First-principles data

Crystal	Symmetry	System	Theory	Result
cubic ordered In0.25Al0.75As	#215	Li replacing Al, ordered alloy	r²SCAN	Bader charge on Li for defect charge state q = 0 0.86 e; Bader charge on Li for defect charge state q = -2 0.85 e
LiF (100)	-	top Li atom (originally bonded to 5 F) carrying 1 THF, cell area 1.18 nm²	r2SCAN+rVV10	Bader charge q of the lithium atom 0.92 e; Σq_Bader over the ligands -0.01 e; distance the Li atom is displaced outwards 0.25 angstrom; smallest bond length linking the lithium atom to the surface 2.01 angstrom; remaining back-bond count of the Li atom to the surface 5